Computed values

formula & case & functional & remark & result \\
\hline
hydroxylated cubic bixbyite In$_{2}$O$_{3}$(111) with 3.4 bridging OH groups per nm² & reaction O-H* + Sn(tBu)(NMe2)3 → O-Sn(tBu)(NMe2)2* + HNMe2 (first ligand exchange), periodic surface cell, 1.78 nm² & rev-vdW-DF2//r²SCAN+rVV10 & not checked against measurements & adsorption energy before reaction (negative if bound) -1.28 eV; ΔE$_{rxn}$ from the separated reactants to the separated products -0.86 eV; ΔE$_{rxn}$ from the separated reactants to the separated products, at the most favourable site found -1.63 eV; energy change from separated reactants to products still adsorbed on the surface -1.54 eV; desorption energy of the volatile product 0.68 eV \\
(101)-oriented alpha-cristobalite SiO$_{2}$ with a silanol number of 4.9 OH/nm2 (all single silanols) & reaction Ge-O-H* + SiH(NMe2)3 → Ge-O-SiH(NMe2)2* + HNMe2 (next cycle's ligand exchange; following O-H* + GeCl4 → O-GeCl3* + HCl and then O-GeCl3* + H2O → O-GeCl2(OH)* + HCl and then O-GeCl2(OH)* + H2O → O-GeCl(OH)2* + HCl and then O-GeCl(OH)2* + H2O → O-Ge(OH)3* + HCl; the grafted Ge is bonded to one O of the surface), slab area 1.63 nm² per cell & r²SCAN+rVV10 & not checked against measurements & reactant adsorption energy (negative if bound) -1.23 eV; ΔE$_{rxn}$ (separated reactants → separated products) -1.06 eV; energy of the separated products relative to the separated reactants for the best site identified -1.19 eV; relative energy of the adsorbed product state before desorption (separated reactants = 0) -1.61 eV; energy of desorption of the volatile reaction product 0.55 eV \\